DFT results

We ran PBEsol with a finer k-mesh on r2SCAN+rVV10 geometries on a zero-bias MIM junction of FE Hf<sub>0.5</sub>Zr<sub>0.5</sub>O<sub>2</sub>(001) (Pca2_1) with W(110) on both sides (8 cation planes thick, ordered alloy, bcc W strained to fit the film, abrupt single-domain model, polarization counted from cubic fluorite, with 1/2 O added and 1/2 H added for each outermost cation at its top interface, polarized toward the top interface) (remark: the same calculation in HSE06 missed its lab check) and found that its electron injection barrier at the electrode from which the polarization points away is 1.32 eV, its φ<sub>Bn</sub> at the interface where P points from the film into the electrode is 1.40 eV, its hole Schottky barrier height with polarization pointing away from the interface is 2.72 eV and its hole injection barrier at the electrode to which the polarization points is 2.65 eV.

When N-doped 3C-SiC (F-43m, 4.5×10²⁰ cm⁻³, 0.926% of C sites substituted) (periodically doped with neutral impurities, r2SCAN cell parameters from before doping, excluding SOC) is calculated with DFT (r2SCAN) (remark: not checked against measurements), the band velocity at the Fermi surface normalized to the undoped band's (corrected for the dopant array's band folding) is 1, the fraction of spectral weight remaining in the unfolded band at the Fermi surface (FS) is 95 %, the N-projected weight of the band at E<sub>F</sub> is 0.9 % and the Fermi-surface band character from the original atom on the dopant site, before substitution is 0.3 %.

We ran rev-vdW-DF2 on SiBr2Cl2 adsorbed on Si-terminated tetragonal WSi2(112) (remark: this method missed its lab check on binding energies) and found that its harmonic ΔG<sub>ads</sub> at 200 °C, 10 Pa is 0.82 eV, its harmonic ΔG<sub>ads</sub> at 300 °C, 10 Pa is 1.08 eV and its harmonic ΔG<sub>ads</sub> at 400 °C, 10 Pa is 1.33 eV.

When Sn replacing In in ZnInGaO<sub>4</sub> in R3m, no. 160 (ordered host, defect charge +1, defect density 1E20/cm³, carrier scattering of phonons omitted, direction-averaged) is calculated with HSE06 (partly with r2SCAN force constants) + T-matrix and Boltzmann transport (remark: the same calculation in r2SCAN missed its lab check on dopants that give free carriers; the defect's scattering is probably a little low; the real, disordered material conducts heat much less well), the κ<sub>L</sub> (300 K, boundary MFP 20 nm) is 5.74 W m⁻¹ K⁻¹, the κ<sub>L</sub> (300 K, boundary MFP 100 nm) is 10.4 W m⁻¹ K⁻¹ and the κ<sub>L</sub> (300 K, boundary MFP 1000 nm) is 17.7 W m⁻¹ K⁻¹.

We ran DFT (r2SCAN) on the Ag impurity in a Σ7 [-111](321) symmetric tilt boundary of FCC Cu (taking the place of copper atoms, 4.18 solute atoms per square nanometre) (remark: the solute changed the boundary's structure) and found that its minimum Ag-Cu distance is 2.60 Å, its silver solute charge by Bader partitioning is -0.05 e and its expansion normal to the boundary relative to the clean boundary is 0.16 Å.

We ran HSE06-D3(BJ)//r2SCAN+rVV10 on the reaction butanal → butanal* (bound by its C and its O) on hydroxylated m-ZrO<sub>2</sub>(-111) with 4.5 bridging OH/nm² (1.33 nm² surface unit cell) (remark: r2SCAN+rVV10 missed its lab check on barriers; includes a rearrangement of the surface) and found that its E<sub>TS</sub> − E<sub>IS</sub>, with the adsorbed state as initial state (IS) is 0.14 eV.

We ran rev-vdW-DF2 on the reaction cyclo[CH(SiCl)CHCHCHCH]* → cyclo[CH(Si)CHCHCHCH]* + Cl* on Si-terminated CoSi2(111) and found that its Cl-Si bond length in the transition state (breaking bond) is 2.89 Å, its ν‡ (magnitude of the imaginary frequency, fixed slab) is 83 cm-1, its net Bader charge of the adsorbate at the transition state is -0.29 e and its zero-point vibrational energy correction to the forward reaction barrier is -0.03 eV.

When D03 LaMg<sub>3</sub> (structure optimized with r2SCAN) is calculated with LAK, the Fermi velocity averaged over the Fermi surface is 6.51 ×10⁵ m/s.

We ran LAK on LaNi2AsN in Cmcm (r2SCAN structure, axes a < c < b) and found that its specific Sharvin conductance, (001) plane is 0.528 ×10¹⁵ S/m², its specific Sharvin conductance, (100) plane is 0.550 ×10¹⁵ S/m², its specific Sharvin conductance, (010) plane is 0.398 ×10¹⁵ S/m², its specific Sharvin conductance, (110) plane is 0.546 ×10¹⁵ S/m², its specific Sharvin conductance, (101) plane is 0.544 ×10¹⁵ S/m² and its specific Sharvin conductance, (011) plane is 0.524 ×10¹⁵ S/m².

We ran PBE0-D3(BJ)//ωB97X-D3(BJ) on the gas-phase dissociative electron attachment e⁻ + Me2S2 → CH3SSCH2 + H⁻ (parent molecule: dimethyl disulfide) (remark: not checked against measurements) and found that its thermochemical threshold at 0 K is 3.31 eV.

We ran ωB97M-V//ωB97X-D3(BJ) on gaseous Mo(iPr)F5 (name: pentafluoro(isopropyl)molybdenum) (remark: not checked against measurements) and found that its IE_v is 10.65 eV, its electron affinity (vertical) is 2.91 eV, its AEA is 3.49 eV and its negative-ion vertical detachment energy is 4.11 eV.

We ran r2SCAN+rVV10 on the ligand transfer F* + CCl4 → Cl* + CFCl3, which hands Cl to a top Zn atom (originally bonded to 4 F and 1 O) on fluorinated wurtzite ZnO(10-10), with 11.9 F per nm² (1.34 nm² cell) (remark: the surface is metastable, as it has a lower form) and found that its change in zero-point energy from the adsorbed state to the transition state is -0.01 eV, its zero-point energy correction to the transition-state energy, relative to the separated reactants is 0.00 eV and its change in zero-point energy on adsorption, before reaction is 0.02 eV.

When an ordered monolayer of the thiol C11H22S (R-SH → RS* + H*, R = undec-10-enyl, H* on a surface anion) on HfO<sub>2</sub>(-111) (monoclinic, clean surface) (molecular coverage 4.58 nm⁻², 2 per periodic cell) is calculated with rev-vdW-DF2 (remark: this kind of calculation missed its lab check; such changes were mostly too negative; protons moved, so the layer isn't quite the equation's product), the work function shift relative to the uncoated surface, from the vacuum potential step in the absence of band bending is -0.48 eV.

When a freestanding (011)-oriented monoclinic Hf<sub>0.5</sub>Zr<sub>0.5</sub>O<sub>2</sub> (P21/c) thin film with a thickness of 4 cation layers (alternating Hf/Zr atomic layers, clean surfaces) is calculated with r2SCAN+rVV10 (remark: the same calculation in HSE06 missed its lab check; the k-mesh can miss a band edge), the average bulk-referenced IP of the two surfaces is 6.34 eV.

We ran transition-state theory on r2SCAN+rVV10 (no better than guessing on published processes) on the initial uptake of HfCl4 after the inhibitor pyrrole (100 Pa; a layer with a one-molecule gap in each cell wherever it stays) on pair of bare Cu(111) and, as its reference, amorphous SiO<sub>2</sub> with 4.1 OH/nm² (gas-phase precursor at a pressure of 10 Pa) (remark: this method missed its lab check on sticking probabilities; first steps on ideal surfaces, not a film's selectivity; one patch of a glass that a learned potential made; the slab has a lower form; this approach missed its lab check on selectivity; uptake on Cu(111) is rough; uptake on SiO2 is rough) and found that its log10 of the uptake rate ratio of Cu(111) to SiO<sub>2</sub> at 150 °C is 0.0 and its log10 of the uptake rate ratio of Cu(111) to SiO<sub>2</sub> at 250 °C is 0.0.

When the third transition state in the aqueous cleavage of the Ge-O bond of GeCl3-OGeH3 (a cluster model of GeO2) by OH⁻ (3 further explicit waters, etchant at 1 mol/L, associative path; at this point: 2 H transfers) is calculated with ωB97M-V/SMD//B3LYP-D4, the bond order (Wiberg) of the Ge–O linkage to the departing fragment is 0.58, the q<sub>IAO</sub>(central Ge) is 1.31 e and the leaving O atom charge (IAO) is -0.92 e.

We ran RPBE//rev-vdW-DF2 on CH<sub>2</sub>CC(C)CHCHC/NiSi(111) with mixed Ni/Si termination (remark: the same calculation in rev-vdW-DF2 missed its lab check) and found that its E<sub>f</sub> (vs. CH<sub>4</sub>(g), H<sub>2</sub>(g)) is 11.00 eV.

When a Ga atom (bonded to 5 O; 3.56 Å from the defect) at interstitial H (charge -1; as H on metal; nearest metals In at 1.8 Å, In at 2.5 Å, In at 2.9 Å, Zn at 3.3 Å and Zn at 3.5 Å) in a-InGaZnO (In:Ga:Zn = 4:1:1) is calculated with HSE06 on r2SCAN geometries (remark: such values missed their lab check; a learned potential made the glass; usually not the lowest form at this charge; includes a lasting rearrangement of the glass), the ⁷¹Ga NMR quadrupolar coupling parameter C_Q is 15.1 MHz.

We ran rev-vdW-DF2 on individual K atom on a free-standing 1H-TaS<sub>2</sub> monolayer in which O occupies one S site of the upper S plane (remark: the same calculation in r2SCAN+rVV10 missed its lab check) and found that its binding energy at the global-minimum site with respect to the free atom, positive if bound is 3.66 eV, its transition-state energy for penetration relative to the free atom is 4.20 eV, its E<sub>f</sub> at the lowest-energy site (μ_K = bulk K) is -2.83 eV, its energy at the through-sheet saddle point with respect to bulk potassium is 5.03 eV, its energy relative to an adatom on the pristine sheet at its deepest site is -0.25 eV and its energy at the through-sheet saddle point with respect to an adatom on the defect-free sheet is 7.61 eV.

We ran ωB97M-V//ωB97X-D3(BJ) on the gas-phase dissociative ionization e⁻ + CoMe(CO)2 → CoMe(CO) + CO⁺ + 2 e⁻ (remark: not checked against measurements) and found that its thermochemical threshold at 0 K is 14.96 eV.

We ran optB88-vdW//rev-vdW-DF2 on the reaction CH3N(CH3)CHCHN(CH3)CH3* → CH3N(CH3)CHCN(CH3)CH3* + H* on Co(0001) (remark: the same calculation in rev-vdW-DF2 missed its lab check) and found that its forward barrier E<sub>a</sub>,fwd, referenced to the adsorbed reactant is 0.43 eV and its transition-state energy referenced to the vapor-phase reactant is -1.47 eV.

When electron-attachment-induced fragmentation of gaseous Co(OAc) into OAc⁻ and a neutral cobalt atom is calculated with PBE0-D3(BJ)//ωB97X-D3(BJ) (remark: not checked against measurements), the thermochemical threshold at 0 K is 0.60 eV.

We ran scalar-relativistic r2SCAN on an isolated Sr⁰–Xe⁰ atom pair (lowest-energy state found, μ > 0 for Xe(δ+) polarity) and found that its μ at 2.4 Å separation is 2.46 D, its μ at 2.6 Å separation is 3.23 D, its μ at 2.8 Å separation is 3.62 D, its μ at 3 Å separation is 3.67 D, its μ at 3.25 Å separation is 3.35 D and its μ at 3.5 Å separation is 2.82 D.

When B on Si's site with added H near the interface of SiO2 on Si(001) (3.7 Å into the Si from interface 1) is calculated with hybrid DFT (HSE06) (remark: one site in one model; not checked against measurements), the energy of the passivation reaction with respect to free H<sub>2</sub> molecules, for a Fermi level at the center of the Si bandgap (negative values exothermic) is 0.45 eV.